Simulation summary

Crystal & Space group & Functional & Result \\
\hline
TiCuAu & I4mm & DFT (r2SCAN) & interband ε2 at 0.5 eV 15; interband ε2 at 0.75 eV 26; interband ε2 at 1 eV 38; interband ε2 at 1.25 eV 27; interband ε2 at 1.5 eV 29; interband ε2 at 2 eV 19 \\
BiRh₂Ca₂ & C2/c, #15 & DFT (r2SCAN) & interband ε2 at 0.5 eV 51; interband ε2 at 0.75 eV 29; interband ε2 at 1 eV 25; interband ε2 at 1.25 eV 24; interband ε2 at 1.5 eV 26; interband ε2 at 2 eV 15 \\
Pd₄Se & P-42₁c, #114 & DFT (r2SCAN) & interband ε2 at 3 eV 12; interband ε2 at 5 eV 6.9 \\
RuCo₂Cr & P4/mmm, #123 & DFT (r2SCAN) & interband ε2 at 0.5 eV 54; interband ε2 at 0.75 eV 43; interband ε2 at 1 eV 52; interband ε2 at 1.25 eV 42; interband ε2 at 1.5 eV 35; interband ε2 at 2 eV 48 \\
Al₂AuHf₂ & C2/m, #12 & DFT (r2SCAN) & interband ε2 at 3 eV 11; interband ε2 at 5 eV 11 \\
Mg6Cu2Al & Immm & DFT (r2SCAN) & interband ε2 at 0.5 eV 149; interband ε2 at 0.75 eV 128; interband ε2 at 1 eV 81; interband ε2 at 1.25 eV 51; interband ε2 at 1.5 eV 36; interband ε2 at 2 eV 16 \\
Rh₅Ca₂B₄ & Fmmm, #69 & DFT (r2SCAN) & interband ε2 at 0.5 eV 28; interband ε2 at 0.75 eV 24; interband ε2 at 1 eV 18; interband ε2 at 1.25 eV 21; interband ε2 at 1.5 eV 25; interband ε2 at 2 eV 17 \\
CaAu2Zn2Ga2 & R-3m & DFT (r2SCAN) & interband ε2 at 0.5 eV 68; interband ε2 at 0.75 eV 57; interband ε2 at 1 eV 50; interband ε2 at 1.25 eV 21; interband ε2 at 1.5 eV 13; interband ε2 at 2 eV 9.9 \\
ZnAu₁₁La & C2/m, #12 & DFT (r2SCAN) & interband ε2 at 3 eV 9.2; interband ε2 at 5 eV 5.7 \\
AlTaMg₂B₈ & P6/mmm, #191 & DFT (r2SCAN) & interband ε2 at 0.5 eV 24; interband ε2 at 0.75 eV 23; interband ε2 at 1 eV 23; interband ε2 at 1.25 eV 17; interband ε2 at 1.5 eV 15; interband ε2 at 2 eV 12 \\
Al₃ZnHf₂ & R-3m, #166 & DFT (r2SCAN) & interband ε2 at 0.5 eV 35; interband ε2 at 0.75 eV 30; interband ε2 at 1 eV 28; interband ε2 at 1.25 eV 30; interband ε2 at 1.5 eV 28; interband ε2 at 2 eV 29 \\
Pd3Te8 & R-3 & r²SCAN+rVV10 & interband ε2 at 0.5 eV 107; interband ε2 at 0.75 eV 68; interband ε2 at 1 eV 35; interband ε2 at 1.25 eV 24; interband ε2 at 1.5 eV 21; interband ε2 at 2 eV 19 \\
SnRhCoTi & F-43m, #216 & DFT (r2SCAN) & interband ε2 at 0.5 eV 0.04; interband ε2 at 0.75 eV 1.1; interband ε2 at 1 eV 21; interband ε2 at 1.25 eV 22; interband ε2 at 1.5 eV 13; interband ε2 at 2 eV 21 \\
Zn₅Ag₃Sr₂ & P-4m2, #115 & DFT (r2SCAN) & interband ε2 at 3 eV 3.9; interband ε2 at 5 eV 4.1 \\
Bi₂CuPtBa & P2₁/m, #11 & r²SCAN+rVV10 & interband ε2 at 0.5 eV 47; interband ε2 at 0.75 eV 36; interband ε2 at 1 eV 23; interband ε2 at 1.25 eV 18; interband ε2 at 1.5 eV 16; interband ε2 at 2 eV 12 \\
Y3Ru3Zn & Cmcm & DFT (r2SCAN) & interband ε2 at 0.5 eV 57; interband ε2 at 0.75 eV 40; interband ε2 at 1 eV 38; interband ε2 at 1.25 eV 34; interband ε2 at 1.5 eV 27; interband ε2 at 2 eV 23 \\
Sn₂Pd₆Sb & P-62m, #189 & DFT (r2SCAN) & interband ε2 at 3 eV 8.6; interband ε2 at 5 eV 6.5 \\
Ba2MgAg3Ga4 & P-4m2 & DFT (r2SCAN) & interband ε2 at 3 eV 7.1; interband ε2 at 5 eV 4.9 \\
Sc3Mg2Ir & Cmmm & DFT (r2SCAN) & interband ε2 at 0.5 eV 66; interband ε2 at 0.75 eV 39; interband ε2 at 1 eV 28; interband ε2 at 1.25 eV 28; interband ε2 at 1.5 eV 27; interband ε2 at 2 eV 19 \\
IrKCl₆ & F-43m, #216 & r²SCAN+rVV10 & interband ε2 at 0.5 eV 0.51; interband ε2 at 0.75 eV 1.4; interband ε2 at 1 eV 3.0; interband ε2 at 1.25 eV 4.6; interband ε2 at 1.5 eV 2.3; interband ε2 at 2 eV 0.74 \\
ZnRhHf₂ & P4/mmm, #123 & DFT (r2SCAN) & interband ε2 at 3 eV 11; interband ε2 at 5 eV 11 \\
Rh₈Ru & I4/mmm, #139 & DFT (r2SCAN) & interband ε2 at 0.5 eV 239; interband ε2 at 0.75 eV 104; interband ε2 at 1 eV 70; interband ε2 at 1.25 eV 58; interband ε2 at 1.5 eV 52; interband ε2 at 2 eV 33 \\
Ni2BiS & Pmma & r²SCAN+rVV10 & interband ε2 at 0.5 eV 38; interband ε2 at 0.75 eV 25; interband ε2 at 1 eV 16; interband ε2 at 1.25 eV 17; interband ε2 at 1.5 eV 16; interband ε2 at 2 eV 14 \\
HoZnSn2 & P4/nmm & DFT (r2SCAN) & interband ε2 at 0.5 eV 80; interband ε2 at 0.75 eV 33; interband ε2 at 1 eV 21; interband ε2 at 1.25 eV 16; interband ε2 at 1.5 eV 18; interband ε2 at 2 eV 25 \\